[r2SCAN] LiPtZn3 [P213], (100) surface: work function = 3.5 eV
[r2SCAN] Fe5 Ir3 [Cmmm, no. 65], (111)-oriented surface: work function = 4.5 eV
[r2SCAN] Co1 Fe6 Ge1 [R-3m, no. 166], (0001)-oriented surface: work function = 4.6 eV
[r2SCAN] Ni1 P1 Zr2 [P2₁/m, no. 11], (10-1)-oriented surface, no spin: work function = 3.0 eV